DFT results

crystal; space group; case; functional; result; measured
MnFe2Co; Imm2; (010) surface, 8.1 Å film; MEAM (force field); γ_surf 2.12 J m⁻²; -
Ba2S3 (barium sulfide); I41md; -; hybrid DFT (HSE06); calculated band gap 2.63 eV; -
tetragonal tin monoxide; -; 2D sheet, 4 layers; PBEsol+D3; calculated minimum vertical band gap 1.605 eV; bulk SnO (P4/nmm): smallest direct gap = 2.5 eV
Fe2Ni3 intermetallic; -; film with its surfaces parallel to the (100) planes, about 7 Å thick ({211} on the underlying cubic axes), with Pt for the outermost Fe; PW91; net spin moment 0.99 Bohr magnetons per atom; -